Simulation summary

| Compound | Symmetry | Theory | Mean interatomic distance between lutetium and its 11 nearest neighbouring atoms [angstrom] |
|---|---|---|---|
| Mg3YLu2Ir2Au | Amm2 | r2SCAN meta-GGA | 3.124 |